Compound; Space group; Case; Functional; Remark; Result
clean Ru(0001); -; "pentakis(dimethylamido)tantalum adsorbed on a full inhibitor layer of bis(dimethylamino)dimethylsilane (bound by SiMe2(NMe2)2 → SiC6H17N2* + ½ H2; 1.9 per nm²), 1.57 nm² supercell"; transition-state theory on r²SCAN+rVV10; "not checked against measurements; with estimated vibrations"; log10 k_des (k_des in s⁻¹) for desorption of the intact molecule at 150 °C 12.3
SnAgLi2; F-43m; r2SCAN-relaxed structure; PBEsol; -; mean Fermi velocity vF 10.4 ×10⁵ m/s
otherwise H-covered Ge(001)-2×1; -; "reaction SiH2CH3* → SiH* + CH4(g) (elimination from an adsorbed fragment; the group's CH3 leaves with one of its own H atoms) at the two atoms of one dimer (Ge-SiH2CH3 and Ge-H), 2.56 nm² cell"; rev-vdW-DF2//r²SCAN+rVV10; not checked against measurements; "energy of reaction to the separated products 1.54 eV; reaction energy to the adsorbed products, before desorption 1.40 eV; E_des of the gaseous product 0.14 eV"
clean W(110); -; "surface W atom (bonded to 10 W, and to F of the adsorbate; level with the adsorbate-free surface's top heavy atom; one of 4 alike) beside the adsorbed product of the step MoF6 → MoF5* + F*, 0.88 nm⁻² coverage"; r²SCAN+rVV10; the product may have lower forms; "minimum W–W bond length 2.70 Å; upper end of the W–W bond-length range 3.31 Å; d(W–F_ads) 2.09 Å"